Calculated properties

PBEsol predicts that WBeB [P-6m2] has an energy of formation of -0.31 eV per atom.
r²SCAN gives ZnNaP [P6₃/mmc, #194] an energy of formation of -0.55 eV per atom.
r²SCAN predicts that ScGa3Al2 [P-3m1] has an energy of formation of -0.31 eV per atom.
r²SCAN predicts that InLa₂Ge₂ [P4/mbm, #127] has an energy of formation of -0.87 eV per atom.
r2SCAN+rVV10 predicts that Sn₃Sr₁₄As₁₂ [R3, #146] has an energy of formation of -1.24 eV per atom.
r2SCAN+rVV10 gives RbTl₃Te₂O₆ [C2, #5] an energy of formation of -1.17 eV per atom.
r²SCAN gives SnZr₂H₄ [I4/mcm, #140] an energy of formation of -0.32 eV per atom.
r2SCAN+rVV10 predicts that ZrPbCl₂ [P3̄m1, #164] has an energy of formation of -1.49 eV per atom.